First-principles data

a-InGaO (In:Ga = 3:1), In atom (with a share of the trapped electrons; neighbours O at 2.13, 2.14 and 2.24 Å; nearest metal In at 2.78 Å; 1.3 Å from the defect) at an O vacancy with one H 2.3 Å away (charge -1; as H on metal; the missing O was bonded to 3 In; the metals nearest to the vacant site are In at 1.3 Å, In at 2.0 Å, In at 2.5 Å, In at 3.7 Å and In at 3.8 Å)
functional: LAK ΔSCF on r2SCAN geometries
remark: not checked against measurements; a learned potential made the glass; the structure isn't a minimum in HSE06; it may ionize in a larger cell; metals trap two of the electrons, and in HSE06 such forms are almost never as stable as charge +1; without the cell's charged background, about 0.2 eV higher per unit of positive charge
In 3d core-level binding energy shift relative to the In average in the defect-free film: -0.28 eV